DFT results

Formula	Symmetry	System	Method	Remark	Result
clean InP(110) surface after uptake of 5.4 I atoms/nm²	-	1.47 nm² supercell	RPBE//r2SCAN+rVV10	a rebuilt layer, which a real surface needn't reach; r2SCAN+rVV10 missed its lab check on level shifts	E_vac(modified) − E_vac(unmodified), each relative to the potential deep in the slab 1.01 eV
bixbyite indium oxide	Ia-3	C(O)–H(i) center, net magnetization 1 μB (q = 0), 0 μB (q = -1)	HISS	one charge is never the lowest (negative U); the carrier changes its orbital on the way; the host also self-traps holes; such barriers missed their lab check, and real ones can be far lower	hole capture barrier from Marcus theory (initial charge state -1) 0.68 eV
4H-silicon carbide	-	B(C)–Mg(Si) center, C(k) and Si(k) sites, spin moment 0 μB in the -1 charge state and 1 μB in the -2 charge state, with the -1 state in a metastable geometry	r2SCAN	such barriers missed their lab check, and real ones can be far lower	classical e⁻ capture barrier (CCD curve crossing, q_initial = -1) 0.43 eV; ΔEb for e⁻ capture (Marcus), initial charge state -1 0.50 eV; classical activation energy for hole capture at charge -2, from the CC diagram 1.38 eV; hole capture barrier from Marcus theory (initial charge state -2) 0.75 eV
Si0.5Ge0.5(100)-(2×1):Cl (one Cl per dimer atom)	-	etch step (*Ge)GeCl3 + HCl(g) → *GeH + GeCl4(g) (HCl breaking the last Ge-Ge back bond; once the site has reacted with 2 Cl2), at the Ge initially coordinated to three Cl (2.17, 2.17, 2.18 Å) and one Ge (2.57 Å), cleavage of its 2.57 Å bond, 1.22 nm² surface cell	HSE06-D3(BJ)//r2SCAN+rVV10	r2SCAN+rVV10 missed its lab check on barriers; includes the strain of a crowded layer; one random arrangement of the alloy	ΔE‡ relative to the adsorbed reactants 0.83 eV; TS energy relative to isolated reactants 0.61 eV; effective barrier (largest energy rise from an earlier to a later state along the pathway, including desorption) 0.83 eV
gallium zinc oxide (amorphous, 1 Ga per 1 Zn)	-	Ga atom (bonded to 5 O; to 4 O without the defect; 2.55 Å from the defect) at interstitial H (charge -1; as a hydroxyl; nearest metals Zn at 2.4 Å, Zn at 2.5 Å, Ga at 2.6 Å, Ga at 2.8 Å and Zn at 3.0 Å)	r2SCAN	such values missed their lab check; a learned potential made the glass; metals trap two of the electrons; includes a lasting rearrangement of the glass	C_Q(⁷¹Ga) 25.2 MHz; electric field gradient asymmetry parameter 0.36
substitutional Rh at the Ta site 0.8 Å below the Si-terminated TaSi2(10-12) surface	-	-	r2SCAN+rVV10 on rescaled rev-vdW-DF2 geometries	the same calculation in rev-vdW-DF2 missed its lab check on pure metals	E_sub (Rh replacing Ta, solid Rh and Ta as references) -0.30 eV; segregation energy E_seg with respect to the same type of site at a depth of 4.2 Å (negative if this site is favoured) -1.33 eV
Ge(001)-(2×1) with all other surface sites capped by H	-	reaction PH2C(CH3)3(g) → PH2* + C(CH3)3* (dissociative adsorption) at the two atoms of one dimer (bare Ge and bare Ge), 2.56 nm² supercell	r2SCAN+rVV10	-	P–Ge distance for the bond formed in the reaction, in the product 2.34 Å; C–Ge distance for the bond formed in the reaction, in the product 2.01 Å
Sr and Si co-doped wurtzite GaN (4.17% and 4.17% of cation sites, respectively)	-	σ = 0, Ga44Sr2Si2N48 SQS (one configuration), homogeneous P reversal, wurtzite → h-BN-like → inverted wurtzite	r2SCAN+rVV10	not checked against measurements	ferroelectric switching energy barrier 489.5 meV per formula unit; reaction energy of polarization switching, E_final − E_initial, without dopant rearrangement 2.4 meV per formula unit; half of the polarisation reversal 2P_s along the c-axis 132.6 μC cm⁻²
the reaction Cu(Me-amd)* → Cu* + Me-amd* on Al-terminated θ-CuAl2(001) precovered with 6.8 CH3 per nm²	-	1.46 nm² cell, Me-amd: N,N'-dimethylacetamidinate	harmonic transition-state theory on RPBE//rev-vdW-DF2	the saddle has no imaginary mode on a rigid slab; the surface itself rearranges; the layer rearranges into a higher form than its reference, and a lower one may exist; may be too fast, as any rise to the separated fragments isn't counted	log10 of the reactive uptake coefficient at 300 °C, excluding site blocking by the layer -1.5
near-interface N vacancy complexed with 2 F atoms at Al2O3/Al0.25Ga0.75N(0001)	-	1.5 Å deep in Al0.25Ga0.75N, interface 1, Ga-face (0001) Al0.25Ga0.75N/Al2O3	r2SCAN	one site in one model; the defect moves or rebonds away from this site; includes a wider rearrangement of the stack; not checked against measurements	binding energy (positive if bound) relative to 2 separate atoms of interstitial F 5.1 Å into the Al0.25Ga0.75N (Fermi level at mid-gap of Al0.25Ga0.75N) 6.66 eV
shorted metal-ferroelectric-metal structure of Pca2_1 Hf0.5Zr0.5O2(001) with W(110) as top and bottom electrodes	-	8 cation planes thick, ordered alloy, bcc W strained to fit the film, abrupt single-domain model, polarization counted from cubic fluorite, with 1/2 O removed and 1/2 N added for each outermost cation at its top interface, at the bottom electrode	LDA on r2SCAN+rVV10 geometries	the same calculation in r2SCAN+rVV10 missed its lab check; includes any change in the interface's bonding	change in the interfacial barrier EC − EF on ferroelectric switching (P away from minus toward the electrode) -0.48 eV
(101) surface of α-cristobalite SiO2 with 4.9 Q³ silanols per nm²	-	reaction O-InEt2* + H2O → O-InEt(OH)* + C2H6 (co-reactant's ligand exchange; following O-H* + InEt3 → O-InEt2* + C2H6; the grafted In is bonded to one O and one OH of the surface), cell area 1.63 nm²	r2SCAN+rVV10	-	final length of the In-O bond formed in the reaction 1.99 Å; final length of the H-O bond formed in the reaction 1.00 Å
monoclinic (P21/c) HfO2 with Er on 6.25% of the cation sites and compensating vacancies on 1.56% of the O sites	-	clamped to the polar phase's (111) plane at 0% biaxial strain, in its own lowest orientation, one quasi-random Hf30Er2O63 cell	LDA	not checked against measurements; the monoclinic phase is strongly distorted	total energy difference with respect to the Pca2_1 ferroelectric film 53.0 meV per formula unit
non-crystalline InGaZnO4	-	reaction In-O + H2 → In-H + H-O of one molecule with one In-O bond, bond length 2.18 Å (representative site), attacked In bonded to 5 O, leaving O bonded to 1 Ga, 1 Zn and 1 In, angles to the bond 114° and 126°	r2SCAN+rVV10	a learned potential made the glass; other bonds change too; reducing the cations instead may be far more favourable	zero-point vibrational energy correction to the reaction energy (isolated molecule and bare glass as reactants) 0.20 eV
restructured form of adsorbate-free C54-TiSi2(001) after adsorbing 11.5 N per nm²	-	reaction 1/2 N2(g) → N(surface), 1.57 nm² supercell	RPBE//r2SCAN+rVV10	not checked against measurements; a rebuilt layer, which a real surface needn't reach	avg. reaction energy, zero to current coverage -1.01 eV; coverage-averaged reaction energy, 7.7 nm⁻² → this coverage -1.14 eV
hydroxylated monoclinic HfO2(001), with 7.6 bridging OH per nm²	-	gain peak (mostly the O-H stretch of OH bonded to two Hf; the higher in wavenumber of 2 such) in the infrared difference spectrum (after less before, reacting groups only, field normal to the surface, 20 cm-1 line width) of the step O-H* + O-MoO2Cl* → (O)2MoO2* + HCl (earlier: MoO2Cl2 binds at O-H and loses Cl as HCl), 1.1 nm² cell	r2SCAN+rVV10	such values missed their lab check in r2SCAN+rVV10; the product may have lower forms	ω_harm 3850 cm⁻¹
vanadium nitride	P-6m2	Ge(i) diffusion	r2SCAN	-	Bader charge on Ge in the most stable configuration -0.16 e; Ge magnetic moment in the lowest-energy configuration 0 Bohr magnetons; ground-state relaxation volume 22.1 Å³; shortest Ge-N distance in the lowest-energy state 1.82 Å; shortest Ge-V distance in the lowest-energy state 2.24 Å
AlN(10-10) surface with each top-layer Al capped by one NH2 and each top-layer N by one H	-	band of the N-H stretch of weakly hydrogen-bonded NH bonded to three Al (one mode per cell) at the reacting site before the step N-H* + N-Hf(NH2)3* → (N)2Hf(NH2)2* + NH3 (earlier: HfCl4 binds at N-H and loses Cl as HCl, then NH3 replaces the grafted group's Cl with NH2, releasing HCl (three times)), 0.9 nm² surface cell	rev-vdW-DF2	not checked against measurements	IR intensity per cell with the field normal to the surface 11 km/mol
clean Cu(111) surface	-	O atom (bonded to C and Ti, and to Cu of the surface; one of 3 alike) of intact adsorbed Ti(OiPr)4, surface coverage 0.67 nm⁻²	r2SCAN ΔSCF on r2SCAN+rVV10 geometries	not checked against measurements	core-level O 1s binding-energy shift (relative to O bonded to C and Ti in gaseous Ti(OiPr)4, after adding the adsorbate-free surface's work function) 0.19 eV; initial-state part of the O 1s shift (relative to O bonded to C and Ti in gaseous Ti(OiPr)4, after adding the adsorbate-free surface's work function) 2.28 eV; final-state (screening) part of the O 1s shift (relative to O bonded to C and Ti in gaseous Ti(OiPr)4, after adding the adsorbate-free surface's work function) -2.09 eV
trivalent silicon center (three Si-Si back bonds) plus added chlorine near the (001) Si/HfSiO4 boundary	-	0.7 Å deep in Si, interface 1, top HfSiO4/Si(001) interface	r2SCAN	one site in one model; shallow levels aren't counted; a lower structure may be missing	equilibrium charge state for any Fermi level position in the Si gap 0.00 e
gas-phase reaction Sn(OAc)2 → Sn(OAc) + OAc	-	-	a collision-limit estimate on PBE0-D3(BJ)	not checked against measurements	maximum possible log10 k∞ at 200 °C, k∞ in s⁻¹ -23.5; maximum possible log10 k∞ at 300 °C, k∞ in s⁻¹ -16.1; maximum possible log10 k∞ at 400 °C, k∞ in s⁻¹ -10.9
a-InGaZnO (In:Ga:Zn = 3:1:2)	-	O atom (neighbours Ga at 1.98 Å (which has 4 O), Zn at 2.11 Å (4 O), In at 2.12 Å (5 O), Ga at 2.22 Å (5 O); 2.39 Å from the defect) at an O vacancy (charge 0; the missing O was bonded to 3 In and 1 Ga; nearest metals In at 1.5 Å, Ga at 1.8 Å, In at 2.3 Å, In at 2.4 Å and Zn at 3.0 Å)	HSE06 ΔSCF on r2SCAN geometries	not checked against measurements; a learned potential made the glass; it may ionize in a larger cell	oxygen 1s core-level binding energy minus its mean value in the film without defects -0.02 eV
the reaction Ir(EtCp)(cod)* + O* → Ir(cyclo[CCH2CH2CHCHCH2CH2CH])(EtCp)* + OH* on Ir(211)	-	cod: 1,5-cyclooctadiene	RPBE//rev-vdW-DF2	this method puts whole depositions too far uphill; an adsorbate's ring lies on the surface, and has nearly left its metal	energy change of the surface reaction, each species adsorbed on its own -1.52 eV
Al_Ga + H near the interface of amorphous Al2O3 on amorphous InGaZnO4	-	2.6 Å into the a-InGaZnO4 from interface 2	HSE06	one site in one model	integrated spin density in charge state +1 0.00 Bohr magnetons